## reaction HfH(cyclo[CCHCHCHCH])(Cp)* → HfH(cyclo[CCHCHCHCH])* + (Cp)* on Hf/N-terminated HfN(100)
optB88-vdW//rev-vdW-DF2 results
remark: this method puts whole depositions too far uphill
reaction energy (each species adsorbed separately): 0.46 eV

## monoclinic (P21/c) Hf0.5Zr0.5O2 with Pr on 12.5% of the cation sites and compensating vacancies on 3.12% of the O sites, stress-free, one quasi-random Hf14Zr14Pr4O62 cell
r2SCAN+rVV10 results
mean Bader charge of Pr: 2.22 e
mean Bader charge of Hf: 2.71 e
mean Bader charge of Zr: 2.67 e
mean Bader charge of O: -1.36 e

## freestanding (001)-oriented monoclinic Hf0.5Zr0.5O2 (P21/c) thin film with a thickness of 6 cation layers, Hf and Zr in alternate planes, 2×1 cell, bare, doped with 2 Dy for Hf and 1 O vacancy per 53 Å² cell, dopants in the second cation layer at the face with the lower vacuum level before doping
r2SCAN on r2SCAN+rVV10 geometries results
remark: not checked against measurements
solution energy (taking up bixbyite Dy2O3 and giving off monoclinic HfO2): 0.501 eV per Dy
change on doping in the vacuum-level step (face with the higher vacuum level before doping minus face with the lower vacuum level before doping): -0.62 eV

## gas-phase ligand exchange Ir(cod)Cp + AlH3 → IrH(cod) + AlH2Cp, cod: 1,5-cyclooctadiene
ωB97M-V//ωB97X-D3(BJ) results
remark: not checked against measurements
reaction enthalpy at 298 K: 152.8 kJ/mol
Gibbs energy of reaction at 100 °C and 1 bar: 134.8 kJ/mol
Gibbs energy of reaction at 200 °C and 1 bar: 129.8 kJ/mol
Gibbs energy of reaction at 300 °C and 1 bar: 124.8 kJ/mol
Gibbs energy of reaction at 400 °C and 1 bar: 119.7 kJ/mol

## complex of an O vacancy and 2 substitutional Al (replacing 2 neighboring Hf) close to the amorphous HfO2/amorphous In2O3 interface, 2.0 Å into the amorphous HfO2 from interface 1
DFT-r2SCAN results
remark: one site in one model; shallow levels aren't counted; the defect moves or rebonds away from this site; a nearby site is lower; a lower state of another sort isn't counted; includes a wider rearrangement of the stack
stable charge with the Fermi level at the VBM of amorphous In2O3: 2 e
stable charge with the Fermi level at the CBM of amorphous In2O3: 0.00 e

## amorphous GaZnO_x (Ga/Zn = 1/2), Zn atom (bonded to 4 O; 3.43 Å from the defect) at an O vacancy (charge 0; the missing O was bonded to 1 Ga and 3 Zn; nearest metals Ga at 1.4 Å, Zn at 1.6 Å, Zn at 2.2 Å, Zn at 2.3 Å and Zn at 3.2 Å)
LAK on r2SCAN geometries results
remark: such values missed their lab check; a learned potential made the glass
quadrupole coupling C_Q of ⁶⁷Zn: 39.7 MHz

## initially clean cubic TaN(100) after adsorption of 1.3 H atoms per nm², 0.77 nm² cell
r2SCAN+rVV10 results
remark: the starting surface has a lower form
work function: 3.58 eV
change in work function from the unmodified surface: 0.46 eV

## the second transition state in the aqueous cleavage of the Si-N bond of Si(NH2)2-NH in the ring Si(NH2)2NH(SiH2NH) (a cluster model of silicon nitride) by water (helped by H3PO4), 3 further explicit waters, etchant at 1 mol/L, associative path; at this point: H transfer
ωB97M-V/SMD//B3LYP-D4 results
Si-N Wiberg bond order (bond to the leaving group): 0.60
intrinsic atomic orbital charge on the central Si: 1.71 e
intrinsic atomic orbital charge on the leaving N: -1.18 e

## beta-Si3N4 (space group P63/m), Si on N's site next to Ti on Si's site, charge +2, spin 3/2, on the N site with 3 Si at a mean 1.74 Å, about Cs symmetry, nucleus: N with 3 Si at 1.74 to 1.76 Å and 1 Ti at 2.75 Å, 2.75 Å from the atom with the most spin, mean of 2 alike
DFT-HSE06 results
remark: the ground state is unsure
isotropic ¹⁴N hyperfine coupling a: 5.11 MHz
axial ¹⁴N hyperfine coupling b (A∥ = a + 2b): 0.63 MHz
quadrupole coupling eQVzz/h of ¹⁴N: -1.79 MHz
field-gradient asymmetry η: 0.20
net spin on the atom (in its Voronoi cell): 0.042 electrons
net s spin on the atom (in its PAW sphere): 0.005 electrons

## amorphous GaZnO_x (Ga/Zn = 5/1), Ga atom (neighbours O at 1.85, 1.86 and 1.88 Å; H at 1.55 Å; nearest metal Zn at 2.98 Å; 1.55 Å from the defect) at interstitial H (charge -1; as H on metal; nearest metals Ga at 1.5 Å, Zn at 2.0 Å, Ga at 3.0 Å, Ga at 3.3 Å and Ga at 3.3 Å)
HSE06 ΔSCF on r2SCAN geometries results
remark: not checked against measurements; a learned potential made the glass; usually not the lowest form at this charge; includes a lasting rearrangement of the glass; without the cell's charged background, about 0.2 eV higher per unit of positive charge
core-level Ga 2p binding-energy shift (relative to its element's mean in the defect-free film): -0.04 eV

## amorphous Ga-Zn oxide (Ga:Zn = 2:1), O atom (bonded to 1 Ga and 3 Zn; 3.98 Å from the defect) at interstitial H (charge +1; as a hydroxyl; nearest metals Zn at 2.4 Å, Ga at 2.4 Å, Ga at 2.6 Å, Zn at 2.6 Å and Ga at 2.8 Å)
HSE06 on r2SCAN geometries results
remark: such values missed their lab check; a learned potential made the glass; includes a lasting rearrangement of the glass
quadrupole coupling C_Q of ¹⁷O: -1.45 MHz

## tetragonal titanium trialuminide (space group I4/mmm), suspended (101)-oriented film, 1.83 nm in thickness,, D022 structure, 21 atomic layers, both faces Al-terminated and cut 0.87 Å above the next Al layer
RPBE on rescaled r2SCAN geometries results
remark: this method missed its lab check on elements' work functions
work function: 3.96 eV

## cubic ScAl (space group Pm-3m), vacancy-assisted gallium migration, on Al's site, paired with a vacancy of Al
DFT-r2SCAN results
remark: not checked against measurements
solute-vacancy binding energy (positive if they attract): 0.11 eV

## gas-phase dissociation CoCp(CO)(py)⁻ → Co(CO)(py)⁻ + Cp, py: pyridine
ωB97M-V//ωB97X-D3(BJ) results
remark: not checked against measurements; spin-contaminated; a ground state's spin is unsure
dissociation energy at 0 K: 2.77 eV

## amorphous-phase La2Si2O7, reaction La-O + NH3 → La-NH2 + H-O of one molecule with one La-O bond, at one 2.16 Å bond picked for a low transition state and for a low product, with the attacked La bonded to 6 O, and the leaving O to 3 La at angles of 127° and 138° to the bond
r2SCAN on r2SCAN+rVV10 geometries results
remark: the same calculation in r2SCAN+rVV10 missed its lab check on reaction energies; a learned potential made the glass; other bonds change too; the search is unsure in glasses with a metal; the attacked bond doesn't fully break
reaction energy (from the free gas and the empty glass, negative if favourable): -0.06 eV

## SiGe (F-43m) with Zn on 3.12% of the Ge sites (7.3×10²⁰ cm⁻³), ordered alloy, periodic array of neutral dopants, at the undoped r2SCAN lattice, no spin-orbit coupling
LAK on r2SCAN geometries results
remark: not checked against measurements
energy of the conduction valley at L relative to the band edge (undoped host): 0.451 eV
change on doping in the energy of the conduction valley at L relative to the band edge: 0.012 eV